Within r2SCAN+rVV10, the (107) surface of EuBe8As2P4 (Immm) is found to have a surface energy of 0.70 J/m².

The (1 1 1) surface plane of HBO₂ (metaboric acid) (P2₁/c, no. 14) was studied in DFT-r2SCAN, where its surface energy equals 0.30 J/m².

Within r2SCAN+rVV10, the (1 0 1̄) surface plane of ordered Sn₀.₅Ge₀.₅S (P2₁, no. 4) is found to have a surface energy of 0.40 J/m².

The (1 0 5) surface plane of In₁₆O₁₇ (I4̄m2, no. 119) was studied in DFT-r2SCAN, where its surface energy equals 0.75 J/m².

The (2 0 1̄) surface plane of Ir₅Li₃NiZn (Cm, no. 8) (no spin) was studied in DFT-PBEsol, where its surface energy equals 1.90 J/m².

The (0001) surface plane of BaSb₂O₆ (barium antimonate) (P3̄1m, no. 162) (another cut) was studied in DFT-r2SCAN (remark: may be polar), where its surface energy equals 2.11 J/m².

Within DFT-PBEsol, the (10-10) surface of RuPt (P-6m2) is found to have a surface energy of 2.30 J/m².

The (101̄0) surface plane of As₃₈B₃₈GeSi (P1, no. 1) was studied in DFT-r2SCAN (remark: may be polar), where its surface energy equals 1.81 J/m².

The (0 0 1) surface plane of N₂ScZr (P4/mmm, no. 123) was studied in DFT-r2SCAN, where its surface energy equals 1.56 J/m².

Within r2SCAN+rVV10, the (1 0 0) surface plane of As₂CsInZn (C2/m, no. 12) is found to have a surface energy of 0.36 J/m².

Within DFT-r2SCAN, the (21̄1̄3) surface plane of Ca₆N₁₄Ta₇ (R3̄, no. 148) is found to have a surface energy of 1.24 J/m².

The (1 0 2̄) surface plane of SOF₂ (thionyl fluoride) (P2₁, no. 4) was studied in r2SCAN+rVV10, where its surface energy equals 0.12 J/m².

Within DFT-r2SCAN, the (113) surface of Fe2CoNi (P2/m) is found to have a surface energy of 2.44 J/m².

Within DFT-r2SCAN, the (1 0 0) surface plane of N₁₃Sc₁₂Zn (I4/m, no. 87) is found to have a surface energy of 1.54 J/m².

Within DFT-r2SCAN, the (1 0 3) surface plane of Br₅Sn₂Tl (I4/mcm, no. 140) is found to have a surface energy of 0.10 J/m².

The (101̄1) surface plane of As₆Cu₃K₆LiSi₂ (R32, no. 155) was studied in r2SCAN+rVV10 (remark: may be polar), where its surface energy equals 0.64 J/m².

Within DFT-r2SCAN, the (1 9 1) surface plane of C₇Cr₉N₂ (Amm2, no. 38) (no spin) is found to have a surface energy of 3.57 J/m².

Within r2SCAN+rVV10, the (112̄1) surface plane of InNd₂O₆Sc (P31m, no. 157) (remark: may be polar) is found to have a surface energy of 1.53 J/m².

The (0 0 1) surface plane of As₂I₂SnZn₂ (P4̄m2, no. 115) was studied in r2SCAN+rVV10, where its surface energy equals 0.11 J/m².

Within r2SCAN+rVV10, the (112̄1) surface plane of Ga₉Li₂NaP₁₂Sn₃ (P3m1, no. 156) (remark: may be polar) is found to have a surface energy of 1.07 J/m².

Within DFT-r2SCAN, the (2 1 0) surface plane of ScSi (scandium monosilicide) (Pnma, no. 62) is found to have a surface energy of 1.28 J/m².

The (1 1 4) surface plane of PbPdTi (I4̄c2, no. 120) was studied in DFT-r2SCAN (remark: perhaps lowered by a distortion), where its surface energy equals 1.12 J/m².

Within r2SCAN+rVV10, the (1 5 3̄) surface plane of AuGe₂Hf₄Ir₉Sb₈Zr₆ (Cm, no. 8) (remark: may be polar) is found to have a surface energy of 2.04 J/m².

Within DFT-r2SCAN, the (2 1 1) surface plane of InLaSb₂ (Pnma, no. 62) is found to have a surface energy of 0.61 J/m².

Within DFT-r2SCAN, the (101̄0) surface plane of MoSc₂Tc₃ (P6₃/mmc, no. 194) is found to have a surface energy of 2.26 J/m².

Within DFT-r2SCAN, the (1 1 0) surface plane of ordered Zr₀.₂₅Ti₀.₇₅O₂ (P2, no. 3) is found to have a surface energy of 1.24 J/m².

Within r2SCAN+rVV10, the (10-11) surface of Ge2TeO6 (P-31m) is found to have a surface energy of 0.75 J/m².

The (2 1 3) surface plane of CuGaGe₂P₄ (I4̄2m, no. 121) was studied in DFT-r2SCAN (remark: may be polar), where its surface energy equals 1.01 J/m².

Within DFT-r2SCAN, the (10-13) surface of YHfTaB6 (P6mm) is found to have a surface energy of 2.62 J/m².

Within r2SCAN+rVV10, the (112̄0) surface plane of BrClNa₂Rb₂Sb₂Sn₂ (P3̄m1, no. 164) is found to have a surface energy of 0.48 J/m².

Within r2SCAN+rVV10, the (1 0 0) surface plane of Ac₃GeNaTe₃ (Pm3̄m, no. 221) is found to have a surface energy of 0.54 J/m².

The (310) surface of Cd2Ge2AsP3 (C2) was studied in DFT-r2SCAN (remark: may be polar), where its surface energy equals 0.77 J/m².